DFT (PBEsol) run on CoSb2-type IrN₂, Te on the Ir site, on 1 of 16 sublattice sites (remark: doubtful: the moment doesn't fit the electron count, so bands are partly filled on this k-mesh) finished: net spin magnetization integrated over the cell = 0.506 μ_B, maximum atom-resolved spin moment = 0.075 μ_B